First-principles data

V3Se2S2 in Cm | r²SCAN | volume: 17 Å³ per atom
ZrNi2Ge3 in I4/mmm, bismuth-on-germanium substitution (5-fold site), substituted fraction x = 1/12 | r2SCAN+SOC | density of states within about 0.4 eV of the Fermi level: 0.411 states/eV per atom
tetragonal SiS2 in I-42d | mBJ | calculated widest gap near the Fermi level: 4.205 eV | calculated gap between filled and empty levels: 4.205 eV
Pd8Zn2Sb in C2/m, (110) surface, 3.9 Å film | r²SCAN | mean distance to the nearest neighbour: 2.570 Å | distance between the film's outermost nuclei: 3.142 Å | shortest distance between two atoms: 2.538 Å
Mg4YCu2 in R-3m, (10-11) face, t_film = 12.2 Å | HSE06 (remark: doubtful) | density of states within about 0.2 eV of the Fermi level: 0.336 states/eV per atom
La2AsSe in P4/mmm, S substituting for Se, 1 in 8 | PET-OMat-S (machine-learned potential) | substitution energy: -0.3 eV
SnPt2O6 in C2/m, nanosheet, layer number N = 1 | HISS+SOC | calculated band gap: 4.5 eV
FeCo5 in P4/mmm, (110) face, t_film = 6.9 Å | vdW-DF-C09 | magnetic moment: 1.8 μB per atom